When CaHfN2 (Imma) (C2/m order) is calculated with DFT-HSE06 (remark: doubtful: it includes the strain energy of another functional's geometry), the energy per atom referenced to the R-3m atomic arrangement is 184.9 meV atom⁻¹.

We ran DFT-PBEsol on the magnesium tin arsenide MgSn2As2 (Cmc21) (+1% axial strain in the [100] direction) and found that its calculated bandgap is 0.0 eV.